DFT results

potassium selenate in Fddd | DFT-r2SCAN | nearest neighbours (Se–O): 1.65 Å | nearest neighbours (K–O): 2.69 Å
InCa4Si in C2/c | DFT-r2SCAN | nearest neighbours (Ca–Si): 2.98 Å | nearest neighbours (Ca–In): 3.28 Å
C14H10O4S2 in C2/c | r2SCAN+rVV10 | nearest neighbours (H–O): 1.01 Å | nearest neighbours (C–H): 1.08 Å | nearest neighbours (C–O): 1.24 Å | nearest neighbours (C–C): 1.39 Å | nearest neighbours (C–S): 1.78 Å
La4Sb3 in I-43d | r2SCAN+rVV10 | nearest neighbours (La–Sb): 3.22 Å